crystal, space group, system, method, result
Cd6Se5Te, R3, "+3% uniaxial strain along [0001], other dimensions held", r2SCAN+D3(BJ), hole conductivity effective mass (directional harmonic mean) 0.260 m₀
BaGa2As2, P21/c, -1.5% biaxial strain in the (010) plane, PBEsol, hole conductivity effective mass (directional harmonic mean) 0.438 m₀; E_strain 3.404 meV/atom; average of the two in-plane principal stresses (tension taken as positive) -1.446 GPa
SnGeSi2O8, Cmm2, -, AM05, hole conductivity effective mass (directional harmonic mean) 1.417 m₀
ScSbSeSTe, -, "two-dimensional structure, in-plane ε_xx = ε_yy = +2%", GLLB-SC, hole conductivity effective mass (directional harmonic mean) 0.614 m₀